C40 VSi2 (space group P6_222); DFT (r2SCAN); lowest optic-mode frequency ω_opt,min 158 1/cm; maximum phonon frequency ω_max at the Gamma point (no NAC) 433 1/cm; root mean square phonon frequency ω_rms 314 1/cm
Ni2CsSe3 (space group R-3m); r²SCAN+rVV10; lowest optic-mode frequency ω_opt,min 50 1/cm; highest phonon frequency at Γ with the non-analytical term correction 294 1/cm
Ti2ZrO6 (space group P-31m); r²SCAN+rVV10; lowest optic-mode frequency ω_opt,min -13 1/cm
Sn2BeF6 (space group C2); r²SCAN+rVV10; lowest optic-mode frequency ω_opt,min 72 1/cm; highest phonon frequency at Γ with the non-analytical term correction 890 1/cm; combined spectral width of the hyperbolic regions 441 1/cm
Nd5Li16S4Cl23 (space group F-43m); r²SCAN+rVV10; lowest optic-mode frequency ω_opt,min 32 1/cm; lowest polar transverse optical phonon frequency ωTO 43 1/cm; width of the negative-permittivity region between 30 and 330 cm⁻¹ 100 1/cm
Al2TlNaTe4 (space group I422); r²SCAN+rVV10; lowest optic-mode frequency ω_opt,min 32 1/cm; highest phonon frequency at Γ with the non-analytical term correction 343 1/cm; frequency ω for in-phase motion of sodium and its periodic copies 83 1/cm
LaNaSe2 (space group R-3m); r²SCAN+rVV10; lowest optic-mode frequency ω_opt,min 111 1/cm; highest phonon frequency at Γ with the non-analytical term correction 218 1/cm; frequency ω for in-phase motion of sodium and its periodic copies 141 1/cm
TlNaCs2F6 (space group Fm-3m); DFT (r2SCAN); lowest optic-mode frequency ω_opt,min 71 1/cm; lowest polar transverse optical phonon frequency ωTO 81 1/cm; width of the negative-permittivity region between 30 and 330 cm⁻¹ 82 1/cm
hexagonal GaInO3; r²SCAN+rVV10; lowest optic-mode frequency ω_opt,min 87 1/cm; highest phonon frequency at Γ with the non-analytical term correction 681 1/cm; combined spectral width of the hyperbolic regions 170 1/cm
BeN3Cl (space group P2/c); r²SCAN+rVV10; lowest optic-mode frequency ω_opt,min 53 1/cm; highest phonon frequency at Γ with the non-analytical term correction 2447 1/cm; combined spectral width of the hyperbolic regions 422 1/cm; lowest polar transverse optical phonon frequency ωTO 228 1/cm
γ-NiZrH3; DFT (r2SCAN); lowest optic-mode frequency ω_opt,min 99 1/cm; maximum phonon frequency ω_max at the Gamma point (no NAC) 1374 1/cm; frequency ω for in-phase motion of hydrogen and its periodic copies 1101 1/cm
cubic NaTaO3 (space group Pm-3m); r²SCAN+rVV10; lowest optic-mode frequency ω_opt,min -67 1/cm; highest phonon frequency at Γ with the non-analytical term correction 885 1/cm
YPrCl6 (space group P-6); r²SCAN+rVV10; lowest optic-mode frequency ω_opt,min 98 1/cm; lowest polar transverse optical phonon frequency ωTO 167 1/cm; width of the negative-permittivity region between 30 and 330 cm⁻¹ 82 1/cm
UZnO4 (space group Imma); r²SCAN+rVV10; lowest optic-mode frequency ω_opt,min 66 1/cm; highest phonon frequency at Γ with the non-analytical term correction 784 1/cm; combined spectral width of the hyperbolic regions 495 1/cm
Be2LiF5 (space group C2); r²SCAN+rVV10; lowest optic-mode frequency ω_opt,min 107 1/cm; highest phonon frequency at Γ with the non-analytical term correction 1094 1/cm; combined spectral width of the hyperbolic regions 584 1/cm; lowest polar transverse optical phonon frequency ωTO 107 1/cm
ThO4C (space group Amm2); r²SCAN+rVV10; lowest optic-mode frequency ω_opt,min 149 1/cm; highest phonon frequency at Γ with the non-analytical term correction 1606 1/cm; combined spectral width of the hyperbolic regions 602 1/cm
Ga2S3 (space group C2/c); r²SCAN+rVV10; lowest optic-mode frequency ω_opt,min 67 1/cm; highest phonon frequency at Γ with the non-analytical term correction 454 1/cm; combined spectral width of the hyperbolic regions 171 1/cm
ScTeCl (space group C2/m); r²SCAN+rVV10; lowest optic-mode frequency ω_opt,min 43 1/cm; highest phonon frequency at Γ with the non-analytical term correction 326 1/cm
PdHg2F4 (space group Immm); r²SCAN+rVV10; lowest optic-mode frequency ω_opt,min 47 1/cm; highest phonon frequency at Γ with the non-analytical term correction 527 1/cm; combined spectral width of the hyperbolic regions 172 1/cm; lowest polar transverse optical phonon frequency ωTO 63 1/cm
NiH (space group Fm-3m); DFT (r2SCAN); lowest optic-mode frequency ω_opt,min 543 1/cm; maximum phonon frequency ω_max at the Gamma point (no NAC) 543 1/cm; partial-Hessian vibrational wavenumber of H (other atoms frozen) 538 1/cm
ZrV2H3 (space group C2); DFT (r2SCAN); lowest optic-mode frequency ω_opt,min 151 1/cm; maximum phonon frequency ω_max at the Gamma point (no NAC) 1523 1/cm; frequency ω for in-phase motion of hydrogen and its periodic copies 1271 1/cm
Ga2O3 (space group Cmc2_1); r²SCAN+rVV10; lowest optic-mode frequency ω_opt,min 105 1/cm; highest phonon frequency at Γ with the non-analytical term correction 943 1/cm; combined spectral width of the hyperbolic regions 320 1/cm
K2CsOI (space group P4/mmm); r²SCAN+rVV10; lowest optic-mode frequency ω_opt,min 35 1/cm; highest phonon frequency at Γ with the non-analytical term correction 292 1/cm; frequency ω for in-phase motion of potassium and its periodic copies 104 1/cm
SnS2 (space group R-3m); r²SCAN+rVV10; lowest optic-mode frequency ω_opt,min 23 1/cm; highest phonon frequency at Γ with the non-analytical term correction 361 1/cm
beta-ZnC2O4; r²SCAN+D4; lowest optic-mode frequency ω_opt,min 76 1/cm; highest phonon frequency at Γ with the non-analytical term correction 1766 1/cm; combined spectral width of the hyperbolic regions 438 1/cm; lowest polar transverse optical phonon frequency ωTO 76 1/cm
BiBa3N (space group P6_3/mmc); r²SCAN+rVV10; lowest optic-mode frequency ω_opt,min 35 1/cm; highest phonon frequency at Γ with the non-analytical term correction 447 1/cm; combined spectral width of the hyperbolic regions 221 1/cm
SnNaP (space group P6_3mc); r²SCAN+rVV10; lowest optic-mode frequency ω_opt,min -11 1/cm; highest phonon frequency at Γ with the non-analytical term correction 328 1/cm
BeCu2I4 (space group I-42m); r²SCAN+rVV10; lowest optic-mode frequency ω_opt,min 54 1/cm; highest phonon frequency at Γ with the non-analytical term correction 443 1/cm; frequency ω for in-phase motion of copper and its periodic copies 117 1/cm
Ba2SeCl2 (space group P-3m1); r²SCAN+rVV10; lowest optic-mode frequency ω_opt,min 65 1/cm; frequency of the highest phonon mode 208 1/cm
WOBr3 (space group Immm); r²SCAN+rVV10; lowest optic-mode frequency ω_opt,min 15 1/cm
PbCl2 (space group Fm-3m); r²SCAN+rVV10; lowest optic-mode frequency ω_opt,min 78 1/cm; highest phonon frequency at Γ with the non-analytical term correction 197 1/cm
Pb2PoTe (space group R-3m); r²SCAN+rVV10; lowest optic-mode frequency ω_opt,min 27 1/cm; highest phonon frequency at Γ with the non-analytical term correction 111 1/cm